Computed values

## Cm2SiO4(CO3) [P-1]
HSE06 results
calculated direct band gap: 6.40 eV
calculated SOC-corrected band gap: 5.73 eV

## Ni2RhInB [P4/mmm]
r2SCAN results
magnitude of the B quadrupole coupling constant: 0.100 MHz
highest nuclear quadrupole resonance frequency of boron: 0.050 MHz

## PdAg9Au2 [P4/mmm]
r2SCAN results
C11: 143 GPa
C12: 102 GPa
C13: 105 GPa
C33: 142 GPa
C44: 51.0 GPa
C66: 47.7 GPa

## Ba2Au4Zn3In [P-4m2]
r2SCAN results
Au–Zn nearest-neighbor distance: 2.62 Å
Au–In nearest-neighbor distance: 2.76 Å
Ba–Au nearest-neighbor distance: 3.43 Å